At the r2SCAN meta-GGA level, a Zn atom (neighbours O at 1.92, 2.00, 2.04 and 2.12 Å; nearest metal Ga at 3.08 Å; 2.84 Å from the defect) at interstitial H (charge +1; as a hydroxyl; nearest metals Ga at 2.3 Å, Zn at 2.4 Å, Zn at 2.8 Å, Ga at 3.0 Å and Ga at 3.3 Å) in amorphous GaZnO_x (Ga/Zn = 5/1) (remark: such values missed their lab check; a learned potential made the glass) shows a quadrupole coupling C_Q of ⁶⁷Zn of -25.5 MHz and a field-gradient asymmetry η of 0.74.
According to DD-PBE0 on HSE06 geometries, a carbon substitutional on aluminum paired with a calcium substitutional on aluminum in alpha-Al2O3 (charge -3, spin 1/2, about C1 symmetry, nucleus: Al with 3 O at 1.77 to 1.86 Å and 1 C at 2.04 Å, 2.04 Å from the atom with the most spin) has a net spin on the atom (in its Voronoi cell) of 0.013 electrons.
According to PBEsol on r2SCAN+rVV10 geometries, the short-circuited TiN(111)/wz-Al0.67Sc0.33N(0001)/TiN(111) heterostructure with each electrode terminated by its Ti plane (8 cation planes thick, ordered alloy with zigzag chains of the rarer cation, rock-salt TiN strained to fit the film, single domain, with In in place of all the outermost cations at its top interface, polarized away from the top interface) (remark: not checked against measurements; the electrode is strained by up to 5.6%; an interface reacted) has a shift of the top interface's electron barrier from the stoichiometric interface's of 1.01 eV.
According to PBE0-D3(BJ)/SMD//B3LYP-D4 with 12 explicit outer waters, [As(C2H3O2)(OH)2](aq) + C2H4O2 ⇌ [As(C2H3O2)2(OH)(H2O)](aq) (ligand, in any protonation state: acetate) (remark: not checked against measurements, and ωB97M-V/SMD's mean absolute error on binding constants is 2.5 log units) has a log10 of the equilibrium constant at 25 °C of -6.0.
According to transition-state theory on RPBE//r2SCAN+rVV10, the etch step *AsH2 + *AsH → *As + AsH3(g) (AsH3 forming from AsH2 and a neighbouring AsH; once the site has reacted with 3 HBr) on clean (110) facet of In0.5Ga0.5As (computational cell spanning 1.46 nm² in the surface plane) (remark: not checked against measurements; a higher saddle may lie on the way; the alloy is an ordered stand-in; the initial surface may have a lower form) has a log10 of the rate constant of crossing the barrier in s⁻¹ (25 °C) of -11.8, a log10 of the rate constant of crossing the barrier in s⁻¹ (250 °C) of -0.8 and a log10 of the rate constant of crossing the barrier in s⁻¹ (600 °C) of 5.1.
At the RPBE + harmonic transition-state theory on rescaled r2SCAN geometries and vibrations level, S migration by the interstitial mechanism in Mo2C [Pbcn] (at rest S takes a site of C and pushes that atom out, in the fastest direction, along [001]) (remark: not checked against measurements; the lowest interstitial has a host atom off its site, which may take a high barrier to reach; in the undisturbed crystal it would dissolve less, bind to vacancies more strongly and perhaps move faster; one saddle of the network is mostly a move of host atoms, with an assumed prefactor; most of the impurity would be trapped at vacancies, so a measured diffusivity would be lower; reaching this path from the most stable site may cost more) shows a log10 of the diffusivity in m²/s (100 °C) of -23.1, a log10 of the diffusivity in m²/s (400 °C) of -15.9, a log10 of the diffusivity in m²/s (800 °C) of -12.5, an activation energy of diffusion (Arrhenius slope at 400 °C) of 1.20 eV and a log10 of the diffusion prefactor D0 in m²/s (400 °C) of -6.9.
At the HSE06 on r2SCAN geometries level, an O atom (bonded to 3 Ga and 1 Zn; to 2 Ga and 1 Zn without the defect; 2.88 Å from the defect) at interstitial H (charge -1; as a hydroxyl; nearest metals Zn at 2.4 Å, Zn at 2.5 Å, Ga at 2.6 Å, Zn at 2.7 Å and Ga at 2.9 Å) in amorphous Ga-Zn oxide (Ga:Zn = 1:1) (remark: such values missed their lab check; a learned potential made the glass; metals trap two of the electrons; the sign means little, as η is near 1) shows a quadrupole coupling C_Q of ¹⁷O of -3.19 MHz.
At the PBEsol on HSE06 geometries level, W on Hf's site next to interstitial O in monoclinic HfO2 [P21/c] (charge +1, spin 1/2, about C1 symmetry, nucleus: Hf with 8 O at 2.02 to 2.48 Å, 2.17 Å from the atom with the most spin) (remark: this charge is never the stable one) shows a net spin on the atom (in its Voronoi cell) of -0.010 electrons.
According to transition-state theory on r2SCAN+rVV10, one Cl atom on free-standing monolayer 1H-MoS2 with O in place of one S of the upper face (remark: not checked against measurements; bonds of the sheet break open; new bonds form within the sheet; the atom probably desorbs more easily than it passes; rough, by a factor of ten or more; no tunnelling) has a log10 of the rate of crossing the barrier through the sheet in s⁻¹ (from where it lands from above, 25 °C) of -111.7, a log10 of the prefactor for crossing the barrier through the sheet in s⁻¹ (from where it lands from above, 25 °C) of 11.1, a log10 of the rate of crossing the barrier through the sheet in s⁻¹ (from where it lands from above, 400 °C) of -43.2 and a log10 of the prefactor for crossing the barrier through the sheet in s⁻¹ (from where it lands from above, 400 °C) of 11.1.
At the ωB97M-V//r2SCAN+rVV10 level, the reaction C2H4(g) → C2H4* (addition to dangling bonds; one C atom bonds to each site) at the two atoms of one dimer (bare C and bare C) on otherwise H-covered C(001)-2×1 (diamond) (cell cross-section 1.01 nm² parallel to the surface) (remark: r2SCAN+rVV10 missed its lab check on barriers) shows an activation barrier (from the adsorbed state) of 1.82 eV, a transition-state energy (relative to the separated reactants) of 1.57 eV, a reverse barrier of 4.90 eV and an overall barrier (largest rise from any state to a later one) of 1.82 eV.
At the HSE06 (relaxed in HSE06) level, a-InGaZnO (In:Ga:Zn = 1:1:4) with one O atom replaced by N (parent site O, CN = 3: Ga (1.83 Å), Zn (1.98 Å), In (2.05 Å)) (remark: a learned potential made the glass; not checked against measurements, and a related check on crystals missed; one site in one model; includes a lasting rearrangement of the glass) shows a transition level below conduction band (+1/0) of 0.17 eV, a transition level above valence band (+1/-1) of 1.99 eV and a transition level above valence band (+1/0) of 2.15 eV.
At the HISS level, interstitial O near the SiO2/Al0.25Ga0.75N interfaces on both polar faces (0.5 Å into the amorphous SiO2 from interface 2, the N face, (000-1), of Al0.25Ga0.75N against SiO2, bonded to 1 Ga + 1 Si at charge +2, bonded to 1 Ga + 1 Si at charge -2, Fermi level at the VBM of Al0.25Ga0.75N, against O2 molecules) (remark: one site in one model; the defect moves or rebonds away from this site; not checked against measurements) shows a formation energy (charge +1) of -1.34 eV and a formation energy (charge 0) of -0.08 eV.
According to BEEF-vdW on rescaled rev-vdW-DF2 geometries, in-diffusion of H at Si/Ti-terminated C54-TiSi2(131) (axes a < b < c, the most weakly bound atom of an adsorbed layer of 9.5 H atoms/nm² (7 per cell), with the others left on the surface, from its most stable site on the surface to that up to 2.15 Å deep) (remark: not checked against measurements) has an overall barrier (without zero-point energy) of 1.02 eV.
At the HISS level, a threefold-coordinated Ge with a dangling bond, bonded to two Ge and one Si, near the interface of SiO2 on strain-relaxed Si0.25Ge0.75(001) (0.5 Å into the Si0.25Ge0.75 from interface 2, total charge 0, reaction: Ge• + HF → Ge-F + H) (remark: one path at one site in one model; the released atom ends up bonded, not free; not checked against measurements) shows an energy of the initial state relative to the neutral dangling bond alone and HF in the gas of 0.00 eV, an energy of the transition state relative to the neutral dangling bond alone and HF in the gas of 1.41 eV and an energy of the final state relative to the neutral dangling bond alone and HF in the gas of -0.18 eV.
At the PBEsol on HSE06 geometries level, an aluminum substitutional on germanium paired with a gallium substitutional on germanium in tetragonal GeO2 (charge -1, spin 1/2, about Cs symmetry, nucleus: O with 2 Ge at 1.86 to 1.88 Å and 1 Al at 1.88 Å, 2.6 Å from the atom with the most spin, mean of 2 alike) shows an isotropic ¹⁷O hyperfine coupling a of -2.68 MHz, an axial ¹⁷O hyperfine coupling b (A∥ = a + 2b) of -7.78 MHz, a quadrupole coupling eQVzz/h of ¹⁷O of 5.74 MHz and a net spin on the atom (in its Voronoi cell) of 0.047 electrons.
According to r2SCAN+rVV10, the reaction Si-O + H2 → Si-H + H-O of one molecule with one Si-O bond in SiOₓ (amorphous, x = 1.5, cell formula Si44O66) (a single typical 1.6 Å bond between the attacked Si (bound to 4 O) and the leaving O (bound to 2 Si, bond angle 156°)) (remark: the glass is a bond-switching model; the attacked bond doesn't fully break) has a zero-point correction to the reaction energy (from the free gas and the empty glass) of 0.25 eV.
According to harmonic transition-state theory on RPBE//rev-vdW-DF2, the reaction Si2H6* → SiH3SiH2* + H* on Si-terminated tetragonal WSi2(112) precovered with 14.5 Si per nm² (1.24 nm² cell) (remark: the surface itself rearranges; the layer rearranges into a lower form than its reference; the search may have missed a lower arrangement of the layer) has a log10 of the reaction probability per collision from the gas (300 °C) of -7.7.
According to ωB97M-V//r2SCAN+rVV10, SiH2I2/hydroxylated β-Ga2O3(010) with terminal and bridging OH coverages of 5.8 and 5.8 nm⁻² respectively (coverage 0.73 per nm², reacted: split into SiH2I (on O) and I (on Ga), 1 I-Si bond opened) (remark: not checked against measurements; other products may be lower) has a reactive adsorption energy from the gas (negative if exothermic) of -2.09 eV.
According to RPBE//r2SCAN+rVV10, the etch reaction ZrF4(s) + DME(g) → ZrF4(DME)(g) (DME = 1,2-dimethoxyethane) of ZrF4 (bulk) [C2/c] (remark: only r2SCAN+rVV10 has a lab check's verdict) has an overall reaction energy per atom removed of -0.07 eV.
According to RPBE, a Si dangling bond (backed by two Si and one O) near the interface of HfO2 on Si(001) (0.4 Å into the Si from interface 1, the upper (001) face of Si against HfO2, total charge 0, reaction: Si-H + H2O → Si-OH + H2) (remark: one path at one site in one model; the reactants have a lower arrangement; the start differs between HSE06 and r2SCAN; not checked against measurements) has an energy of the initial state relative to the neutral passivated site alone and H2O in the gas of 1.01 eV.
According to ωB97M-V/C-PCM//B3LYP-D4, the aqueous cleavage of the Si-O bond of Si(OH)F2-OSi(OH)3 (a cluster model of SiO2) by acid hydrolysis with H3O⁺ (3 further explicit waters, etchant at 1 mol/L, associative path) (remark: this method missed its lab check; in ωB97M-V/SMD it lies below a neighboring minimum, so is no barrier from that side; probably too high, as the hydronium must stay beside the bond) has a Gibbs energy of the third transition state relative to the separated reactants (H transfer, 25 °C) of 78.6 kJ/mol.
At the PW6B95-D3(BJ)//ωB97X-D3(BJ) level, the gas-phase ligand exchange Pt(CH3)Cl(CO)2 + Al(CH3)3 → Pt(CH3)2(CO)2 + Al(CH3)2Cl (remark: not checked against measurements) shows a reaction enthalpy at 298 K of -71.2 kJ/mol.
At the HISS level, Au on Si's site next to Se on Si's site in diamond cubic Si [Fd-3m] (net spin 2 μB at charge +1 and 1 μB at charge 0) (remark: the spin is unsure; this method missed its lab check) shows a transition level above valence band (+1/0) of 0.68 eV and a transition level below conduction band (+1/0) of 0.74 eV.
According to rev-vdW-DF2, AlCl3* → AlCl2* + Cl* on Ir(111) already carrying 4.8 × 10¹⁴ AlCl/cm² (1.03 nm² of surface per periodic cell) has a Al-Cl distance in the transition state (breaking bond) of 2.97 Å, a magnitude of the transition state's imaginary frequency (rigid slab) of 123 cm-1, a net Bader charge on the adsorbate in the transition state of 0.12 e and a zero-point correction to the forward barrier of -0.02 eV.
At the r2SCAN+rVV10 level, MoF6 on the bare copper (100) surface (adsorbed as the whole molecule, 0.99 per square nanometre) (remark: this method missed its lab check) shows an adsorption energy (negative if bound) of -1.96 eV.
According to r2SCAN on PBEsol geometries, substitutional Rh on the Al site at the 1/2⟨110⟩ 60° dislocation in Al [Fm-3m] (b = 1/2⟨110⟩, ξ ∥ ⟨110⟩, (111) glide plane, defect repeated periodically every 8.5 Å along the line) (remark: this method missed its lab check) has a binding energy to the dislocation (positive if they attract) of 0.24 eV.
According to r2SCAN+rVV10, palladium at an interstitial site in cristobalite-like GeSe2 [I-42d] has a distance from the Pd atom to its nearest neighbour, Se (charge +2) of 2.46 Å, a distance from the Pd atom to its nearest neighbour, Se (charge +1) of 2.49 Å and a distance from the Pd atom to its nearest neighbour, Se (charge 0) of 2.38 Å.
At the r2SCAN meta-GGA level, an O atom (bonded to 3 In and 1 Zn; 2.48 Å from the defect) at interstitial H (charge +1; as a hydroxyl; nearest metals Zn at 2.6 Å, In at 2.6 Å, In at 2.7 Å, In at 2.7 Å and In at 2.8 Å) in a-In–Ga–Zn–O with cation ratio In:Ga:Zn = 5:1:3 (remark: such values missed their lab check; a learned potential made the glass; the sign means little, as η is near 1) shows a quadrupole coupling C_Q of ¹⁷O of 1.92 MHz and a field-gradient asymmetry η of 0.95.
At the LAK on r2SCAN geometries level, a Zn atom (bonded to 4 O; to 5 O without the defect; 3.23 Å from the defect) at interstitial H (charge -1; as a hydroxyl; nearest metals Zn at 2.4 Å, Zn at 2.7 Å, Zn at 2.7 Å, In at 2.8 Å and In at 2.9 Å) in amorphous InZnO_x (In/Zn = 2/1) (remark: such values missed their lab check; a learned potential made the glass; it may ionize in a larger cell; metals trap two of the electrons, and in HSE06 such forms are almost never as stable as charge +1; includes a lasting rearrangement of the glass) shows a quadrupole coupling C_Q of ⁶⁷Zn of -16.7 MHz.
According to r2SCAN molecular dynamics, the recoil ejection of GeCl from the surface of H-terminated Si0.5Ge0.5(100)-(2×1), one H per dimer atom, with Cl replacing H at 4.9 nm⁻² (single trajectory, E_recoil = 7.038 eV, GeCl kicked collectively along the outward normal, 2 Ge–Ge + 1 Ge–Si bonds to the surface, Ge depth 2.06 Å below the top atom, cell area 1.22 nm², 0 K) has a rise of the GeCl (at 176.79 fs) of 3.52 Å and a rise of the GeCl (at 227.39 fs) of 4.01 Å.
At the r2SCAN+rVV10 level, the band of the Si-O stretch of OH bonded to Si and Sn (one mode per cell) at the reacting site after the step Sn-O-H* + HfCl4 → Sn-O-HfCl3* + HCl (earlier: SnCl4 binds at O-H and loses Cl as HCl, then H2O replaces the grafted group's Cl with OH, releasing HCl (three times)) on α-cristobalite SiO2(101) with a single-silanol density of 4.9 nm⁻² (cell covering 1.6 square nanometres) (remark: the product may have lower forms) shows a mean length of the stretching bonds of 1.692 Å and a Cartesian force constant between the bond's two atoms (along the bond) of 16.5 eV/Å².
At the PBEsol on rescaled r2SCAN geometries level, chlorine trapped by the carbon vacancy in NbC [Fm-3m] (remark: not checked against measurements; the small cell strains the interstitial, raising its energy) shows a log10 of the vacancies per host atom needed to trap half of the Cl (100 °C) of -62.4, a log10 of the vacancies per host atom needed to trap half of the Cl (400 °C) of -34.1 and a log10 of the vacancies per host atom needed to trap half of the Cl (800 °C) of -20.9.